DFT results

LaTa2O6 (R32), (11-23)-oriented surface by DFT-r2SCAN => surface formation energy 1.2 J m-2
Li2Ag8Pb5Mg5S20 (I-4), (301)-oriented surface by DFT-r2SCAN (remark: perhaps lowered by a distortion) => surface formation energy 0.5 J m-2
PtSiS (P213), (201)-oriented surface by r2SCAN+rVV10 (remark: may be polar) => surface formation energy 1.8 J m-2
RhIrP (F-43m), (100) surface by DFT-r2SCAN => surface formation energy 2.0 J m-2
AuRhS2 (P63/mmc), (20-21) surface by r2SCAN+rVV10 (remark: may be polar) => surface formation energy 1.0 J m-2
Y8SnTa3O21 (C2), (111)-oriented surface by DFT-r2SCAN => surface formation energy 1.2 J m-2
BeAl2SiN4 (I-4), (100) surface by DFT-r2SCAN => surface formation energy 4.5 J m-2
Cs2Sc4O7 (P21/c), (010)-oriented surface by r2SCAN+rVV10 => surface formation energy 0.3 J m-2
orthorhombic strontium uranate, (001)-oriented surface by DFT-r2SCAN => surface formation energy 0.9 J m-2
LiMgOF (P4/mmm), (110)-oriented surface by DFT-r2SCAN => surface formation energy 0.3 J m-2
AgCuZnSiS4 (Pna21), (100)-oriented surface by DFT-r2SCAN => surface formation energy 0.3 J m-2
KTiO(OH)3 (P213), (110)-oriented surface by DFT-r2SCAN => surface formation energy 0.2 J m-2
TaZn2P3 (Cmc21), (001)-oriented surface by DFT-r2SCAN (remark: may be polar) => surface formation energy 0.5 J m-2
Pt5In3 (R3m), (01-15)-oriented surface by DFT-r2SCAN => surface formation energy 1.2 J m-2
vanadium dioxide(B) (C2/m), (010)-oriented surface by DFT-r2SCAN => surface formation energy 0.8 J m-2
MoGaAl (Cmcm), (021)-oriented surface by DFT-r2SCAN => surface formation energy 2.2 J m-2
NbTcO4 (Pbcn), (130)-oriented surface by DFT-r2SCAN => surface formation energy 1.3 J m-2
BaRhPdInPb (P4/nmm), (001)-oriented surface by DFT-r2SCAN => surface formation energy 0.8 J m-2
η2-CuAl (C2/m), (51-1)-oriented surface by DFT-r2SCAN => surface formation energy 1.4 J m-2
TiZnSb2 (I-42d), (100)-oriented surface by r2SCAN+rVV10 => surface formation energy 0.4 J m-2
W4BeB4 (Cmcm), (111) surface by DFT-r2SCAN => surface formation energy 2.5 J m-2
Ba3SrAg8Si4S16 (P-42m), (211)-oriented surface by r2SCAN+rVV10 (remark: perhaps lowered by a distortion) => surface formation energy 0.7 J m-2
wurtzite-derived zinc titanium nitride, (210)-oriented surface by r2SCAN+rVV10 (remark: may be polar) => surface formation energy 2.1 J m-2
La2Ir2O7 (Cmc21), (100)-oriented surface by DFT-r2SCAN => surface formation energy 1.1 J m-2
Tl2TiO3 (P21/m), (350)-oriented surface by DFT-r2SCAN => surface formation energy 0.3 J m-2
Mn7Pt2I14 (P-3), (10-12)-oriented surface by r2SCAN+U+rVV10 => surface formation energy 0.2 J m-2
W5B2S (I4/mcm), (111)-oriented surface by DFT-r2SCAN => surface formation energy 1.3 J m-2
La4Ga2O (I4/mmm), (101)-oriented surface by DFT-r2SCAN (remark: perhaps lowered by a distortion) => surface formation energy 0.8 J m-2
LuScAs2 (I41/amd), (001)-oriented surface by DFT-r2SCAN => surface formation energy 0.8 J m-2
GaAlTe2 (Cm), (10-1)-oriented surface by r2SCAN+rVV10 => surface formation energy 0.3 J m-2
Mg24In2Te13Se13 (R3), (11-23) surface by DFT-r2SCAN => surface formation energy 0.5 J m-2
GeSi3O8 (Cc), (010)-oriented surface by DFT-r2SCAN => surface formation energy 1.9 J m-2